Computed values

* N2O on Me-amd-precovered Ir(111) (2.5 Me-amd/nm²), 1.61 nm² cell, Me-amd: N,N'-dimethylacetamidinate: r2SCAN+rVV10//rev-vdW-DF2 (remark: the same calculation in rev-vdW-DF2 missed its lab check on clean surfaces) adsorption energy (negative if bound) -1.25 eV
* baddeleyite-type HfO2, Nb_Hf-N_i pair, charge +1, spin 1/2, about C1 symmetry, nucleus: N with 1 O at 1.33 Å, 1 Nb at 2.09 Å and 2 Hf at 2.21 to 2.46 Å, part of the defect and with the most spin: PBEsol on HSE06 geometries (remark: this charge is never the stable one) isotropic ¹⁴N hyperfine coupling a 9.85 MHz, axial ¹⁴N hyperfine coupling b (A∥ = a + 2b) 25.1 MHz, net spin on the atom (in its Voronoi cell) 0.481 electrons
* amorphous Ga-Zn-O with Ga:Zn = 2:1, mean spectrum of 8 random O atoms, defect-free, melt-quenched sample 4, broadened by 1 eV, energy scale aligned to the experimental peak of ZnO: LAK with a full core hole on r2SCAN geometries (remark: not checked against measurements; a learned potential made the glass) peak cross-section of the O K-edge absorption (the only peak) 1.13 Mb
* atomic N adlayer on the Ni/Si-terminated NiSi(010) surface, axis setting b < a < c, N density 10.4 atoms nm⁻²: RPBE on rescaled rev-vdW-DF2 geometries (remark: the same calculation in rev-vdW-DF2 missed its lab check on pure metals) mean adsorption energy per N atom (N taken from gaseous NH3 minus 3/2 H2, negative if exothermic) 0.61 eV
* B4 ZnO, Br_O, q = +1, defect density 1×10²⁰ cm⁻³, without phonon-carrier scattering, orientational average: HSE06 (partly with r2SCAN force constants) + T-matrix and Boltzmann transport (remark: the same calculation in r2SCAN missed its lab check on dopants that give free carriers; the defect's scattering is probably a little low) lattice thermal conductivity at 200 K 49.5 W/(m K), lattice thermal conductivity at 400 K 25.2 W/(m K), lattice thermal conductivity at 600 K 16.7 W/(m K)
* the reaction Mo(CH2CHCH2)Cp(CO)2* → MoCp(CO)2* + CH2CHCH2* on Mo(110) precovered with 4.6 NH per nm², 1.75 nm² cell: harmonic transition-state theory on RPBE//rev-vdW-DF2 (remark: the barrier may be too high, as the path starts above the reactants' lowest state; the saddle has no imaginary mode on a rigid slab; may be too fast, as any rise to the separated fragments isn't counted) log10 of the forward rate constant in s⁻¹ (200 °C) 7.8, log10 of the forward rate constant in s⁻¹ (300 °C) 8.6, log10 of the forward rate constant in s⁻¹ (400 °C) 9.2, log10 of the reaction probability per collision from the gas (300 °C, if the layer doesn't block it) 0.0
* reaction N2H4* → 2 NH2* on Rh(211) precovered with 1.7 hfac per nm², 1.78 nm² cell, hfac: hexafluoroacetylacetonate: optB88-vdW//rev-vdW-DF2 (remark: the same calculation in rev-vdW-DF2 missed its lab check on clean surfaces' barriers; the layer has a lower arrangement that the search missed; the search may have missed a lower arrangement of the layer; any barrier to entering the layer is left out) energy of the transition state relative to the gas-phase reactant -1.90 eV
* Si-O bond scission at a SiF-O vertex of a Si4O6 cage with H at all other vertices, by H3PO4 in aqueous solution (SiO2 cluster model), associative pathway, 3 additional explicit waters, etchant concentration 1 mol/L: ωB97M-V/SMD//B3LYP-D4 (remark: this method missed its lab check) Gibbs energy of the first intermediate relative to the separated reactants (adduct, 25 °C) 16.7 kJ/mol
* In(CH3)3 + HN(CH3)2 → In(N(CH3)2)(CH3)2 + CH4 (protonolysis, gas phase): transition-state theory with Eckart tunneling on ωB97M-V//ωB97X-D3(BJ) (remark: this method missed its lab check on rates) log10 of the rate constant in cm³ molecule⁻¹ s⁻¹ (100 °C, high-pressure limit) -23.4, log10 of the rate constant in cm³ molecule⁻¹ s⁻¹ (200 °C, high-pressure limit) -21.8, log10 of the rate constant in cm³ molecule⁻¹ s⁻¹ (300 °C, high-pressure limit) -20.6, log10 of the rate constant in cm³ molecule⁻¹ s⁻¹ (400 °C, high-pressure limit) -19.7
* zinc-blende GaP, Va_P, M_tot = 0 μ_B at q = +1, M_tot = 1 μ_B at q = 0: DFT (r2SCAN) (remark: one charge is never the lowest (negative U)) mass-weighted displacement ΔQ between the charge states (+1/0) 6.87 amu^½ Å, largest displacement of an atom between the charge states (+1/0) 0.62 Å
* gaseous SbCl2(NiPr2), name: dichloro(diisopropylamido)antimony: B2GP-PLYP-D3(BJ)//ωB97X-D3(BJ) (remark: not checked against measurements; the ion is at best metastable) adiabatic ionization energy 7.75 eV
* cubic diamond (C), Au_C, charge +2, spin 1/2, about C3v symmetry, nucleus: Au with 7 C at 1.89 to 2.54 Å, part of the defect, 1.89 Å from the atom with the most spin: r2SCAN on HSE06 geometries net spin on the atom (in its Voronoi cell) 0.159 electrons
* interstitial O in amorphous In-Zn oxide (In:Zn = 2:1), at a site where it rests at charge 0 as a peroxide ion, with O bonded to In at 2.11 Å, In at 2.23 Å, and O bonded to Zn at 1.97 Å, In at 2.20 Å: DD-PBE0 (remark: a learned potential made the glass; not checked against measurements, and a related check on crystals missed; a single hole may be bound too weakly; one site in one model; includes a lasting rearrangement of the glass) effective correlation energy U -0.55 eV
* the reaction Ru(dmpd)2* → Ru(dmpd)* + dmpd* on Ru(10-15) precovered with 5.9 NH per nm², 1.69 nm² cell, dmpd: 2,4-dimethylpentadienyl: RPBE//rev-vdW-DF2 (remark: the layer rearranges into a higher form than its reference, and a lower one may exist; the search may have missed a lower arrangement of the layer; DFT didn't follow the whole path; the top lies below the separated reactants or products) energy of the transition state relative to the gas-phase reactant 1.70 eV
* breaking of the Si-O bond in a cluster model of SiO2, Si(OSiH3)F2-OSiH3, on reaction with HF2⁻ in the aqueous phase, associative pathway, 4 additional explicit waters, etchant concentration 1 mol/L: PBE0-D3(BJ)/SMD//B3LYP-D4 (remark: this method missed its lab check) Gibbs energy of the product complex relative to the separated reactants (25 °C) 0.3 kJ/mol
* zinc-blende GaAs in F-43m, As on Ga's site next to O on As's site, charge 0, spin 1/2, about C3v symmetry, nucleus: Ga with 4 As at 2.45 to 2.49 Å, 6.82 Å from the atom with the most spin, mean of 6 alike: PBEsol on HSE06 geometries (remark: this charge is never the stable one; the cell is far too small for this state) net spin on the atom (in its Voronoi cell) 0.013 electrons
* alpha-CaF2, Na_Ca-Va_F pair, ground-state configuration in each charge state: DFT (r2SCAN) (remark: not checked against measurements) transition level above valence band (0/-1) 7.13 eV, pressure coefficient of the transition level's height above the valence band (0/-1) 34 meV/GPa, pressure coefficient of the transition level's depth below the conduction band (0/-1) 33 meV/GPa
* one hydrogen atom on free-standing monolayer hexagonal BN with a four-atom pore made by removing one B and its three neighbours, permeation TS: rev-vdW-DF2 on r2SCAN+rVV10 geometries (remark: bonds of the sheet break open) net spin moment 1 μB
* amorphous InGaZnO4 with 6.9 OH per nm², band of the O-H stretch of OH bonded to Ga and Si (one mode per cell) at the reacting site after the step O-SiH2(NHtBu)* + H2O → O-SiH2(OH)* + tBuNH2 (earlier: SiH2(NHtBu)2 binds at O-H and loses NHtBu as tBuNH2), 1.2 nm² cell: r2SCAN+rVV10 (remark: one small patch, and a learned potential made the glass; the product may have lower forms) mean length of the stretching bonds 0.969 Å, Cartesian force constant between the bond's two atoms (along the bond) 46.5 eV/Å²
* B-Nb2O5, Sc_Nb, optimal growth conditions for doping, Sc at -8.41 eV and Nb at -7.36 eV on a chemical-potential scale where the pure elements are 0: r2SCAN with HSE06 band edges (remark: not checked against measurements) formation energy with Fermi level at valence band top (charge 0) 3.48 eV
* Si3N4 in P31c, α-Si3N4-type structure, in tension along [2-1-10], other stresses relaxed: DFT (r2SCAN) (remark: this method missed its lab check) ideal tensile strength (first peak of the true stress) 53.0 GPa, ratio of the ideal strength to the Young's modulus 0.144
* CCCHC(C)O* → CCCHCC* + O* step on a θ-CuAl2(101) slab with mixed Al/Cu termination: r2SCAN+rVV10//rev-vdW-DF2 (remark: not checked against measurements) reaction energy (each species adsorbed separately) -0.78 eV
* SrO termination of the clean tetragonal SrTiO3(001) surface, etch step COF2(g) → COF (on 1 O and 2 Sr) + F (on 3 Sr and 1 Ti), with the surface's Ti-O, Sr-O and Sr-O parted (COF2 breaking its C-F bond), A = 1.21 nm² per surface cell: ωB97M-V//r2SCAN+rVV10 (remark: not checked against measurements) reaction energy (from the separated reactants to the product) -4.05 eV
* Co(CO)* dissociation to Co* + CO* over Si-terminated CoSi2(111): optB88-vdW//rev-vdW-DF2 (remark: the same calculation in rev-vdW-DF2 missed its lab check; the barrier may be too low, as DFT didn't follow the whole path) activation barrier from the adsorbed reactant 1.58 eV
* wet chemical oxidation of the In-P bond in InP (cluster model In(OH)2(H2O)-PH2) by aqueous H2O2, stepwise oxidation mechanism, +1 explicit H2O, 1 M etchant: ωB97M-V/SMD//B3LYP-D4 (remark: this method missed its lab check; probably too high, as this functional overestimates saddles with a long O-O bond; the metal has fewer neighbors than in many solids, so may react far more easily than its film; the metal may hold too few waters; ωB97M-V's barriers on metals are below measured ones) Gibbs energy barrier at 25 °C (largest rise from the reactants or any minimum reached first) 122.1 kJ/mol, log10 of the Eyring rate per bond in s⁻¹ (25 °C, 1 mol/L of etchant) -8.6
* the product complex of the gas-phase ligand exchange GaHF2 + BH3 → GaH2F + BH2F, singlet: ωB97X-D3(BJ) B-F distance (bond that the reaction forms) 1.53 Å, B-F Mayer bond order (bond that the reaction forms) 0.65
* reaction 2 Ru(Me-amd)2(CO)2(g) + 3 SiH3N(CH3)2(g) → Ru2Si3(s) + 4 CH3NCCH2(g) + 3 CH3NCH2(g) + 4 HCN(g) + 4 CO(g) + 12 H2(g), Me-amd: N,N'-dimethylacetamidinate: r2SCAN+rVV10//rev-vdW-DF2 (remark: this method missed its lab check, putting depositions too far uphill) electronic reaction energy 20.78 eV, reaction free energy with each gas at 1 bar (200 °C) 3.37 eV, reaction free energy with each gas at 1 bar (300 °C) 0.34 eV, reaction free energy with each gas at 1 bar (400 °C) -2.70 eV
* hydroxylated m-ZrO2(-111) slab with 4.5 bridge-bonded OH per nm² of surface, C atom (in C7H12NZr; bonded to 3 H and N; one of 2 alike) of the adsorbed product of the step O-Zr(C5H5)(NMe2)2* → O-ZrH(C5H5)(NMe2)* + MeN=CH2 (earlier: ZrCp(NMe2)3 binds at O-H and loses NMe2 as HNMe2), adsorbed at an areal density of 0.75/nm²: HSE06 ΔSCF on r2SCAN+rVV10 geometries (remark: not checked against measurements; the product may have lower forms) core-level C 1s binding-energy shift (relative to C bonded to 3 H and N in gaseous ZrCp(NMe2)3) -0.71 eV
* the reaction CH3C(CH)O* → CH3CO* + CH* on Pt(111): r2SCAN+rVV10//rev-vdW-DF2 (remark: the same calculation in rev-vdW-DF2 missed its lab check) activation barrier from the adsorbed reactant 0.77 eV
* wurtzite GaN in P63mc, vacancy of Ga next to interstitial F, net spin 1 μB at charge -1 and 0 μB at charge -2: r2SCAN + one-dimensional multiphonon theory with HSE06 coupling (remark: the spin is unsure; from an extrapolated curve; other routes probably dominate; such values missed their lab check badly, and real capture can be far faster) direct multiphonon capture cross-section at 300 K (hole capture at charge -2) 6e-21 cm²
* amorphous Ga-Zn oxide (Ga:Zn = 5:1), Ga atom (with a share of the trapped electrons; neighbours O at 1.84, 1.97 and 1.98 Å; nearest metal Ga at 2.41 Å; 3.88 Å from the defect) at interstitial H (charge -1; as a hydroxyl; nearest metals Ga at 2.4 Å, Ga at 2.6 Å, Ga at 2.7 Å, Zn at 3.0 Å and Ga at 3.2 Å): HSE06 ΔSCF on r2SCAN geometries (remark: not checked against measurements; a learned potential made the glass; metals trap two of the electrons; without the cell's charged background, about 0.2 eV higher per unit of positive charge) core-level Ga 2p binding-energy shift (relative to its element's mean in the defect-free film) -0.54 eV
* Fe segregant at the Σ11 (113)[1-10] STGB in fcc Cu, lowest-energy site, one solute atom per 0.85 nm²: DFT (r2SCAN) shortest Fe-Cu distance from the solute 2.54 Å, Bader charge of the Fe solute 0.45 e, Hirshfeld magnetic moment of the Fe solute 3.03 μB, Voronoi volume of the Fe solute 12.3 Å³